First-principles data

Crystal & Symmetry & Method & Remark & ω_max(Γ) [cm^-1] \\
\hline
rhombohedral GaInO₃ & R3c, #161 & DFT (PBEsol) & without LO-TO splitting & 632 \\